| crystal | symmetry | system | method | remark | result |
|---|---|---|---|---|---|
| KRuV2O8 | C2/m | - | DFT (r2SCAN) | - | energy offset ΔE to the next same-spin valence band 0.02 eV |
| LiOH·H2O | C2/m | at T = 300 K | r2SCAN+rVV10 | - | lattice heat conductivity 6.9 W/(m K); lattice contribution to thermal conductivity in the isotopically pure limit 6.9 W/(m K); phonon thermal diffusivity 2.5 mm²/s; anharmonic linewidth/frequency (heat-capacity-weighted, %) 2.9 |
| Sr2SmSbO6 | P2_1/c | W atom occupying a Sb lattice site, under the most favorable growth conditions for the defect | r2SCAN with HSE06 band edges | further charges may be stable | charge-state +1 formation energy (E_F at the VB maximum) -3.04 eV; charge-state 0 formation energy (E_F at the VB maximum) 1.25 eV; charge-state -1 formation energy (E_F at the VB maximum) 6.06 eV |
| Si | Fd-3m | diffusion of interstitial Br, diamond-cubic, q=+1 | DFT (r2SCAN) | only the highest hops were relaxed with spin polarisation | migration energy along at least the [1 0 0] direction 1.59 eV |
| NaMn5S8 | P1 | - | hybrid DFT (HSE06) | - | calculated band gap E_g 0.85 eV |
| Rb3Ag2F9 | P-3m1 | - | DFT (r2SCAN) | - | convex hull distance ΔE_hull 26 meV atom⁻¹ |
| La2MgTiO6 | P2_1/c | Mn atom occupying a Mg lattice site | r2SCAN with HSE06 band edges | further charges may be stable | classical barrier height E_b for nonradiative h⁺ capture at q = +1 0.58 eV |
| LaTaN3 | Cm | - | DFT (r2SCAN) | - | per-axis rms displacement of La atoms from equilibrium at 0 K 0.033 Å; per-axis rms displacement of Ta atoms from equilibrium at 0 K 0.027 Å; per-axis rms displacement of N atoms from equilibrium at 0 K 0.054 Å |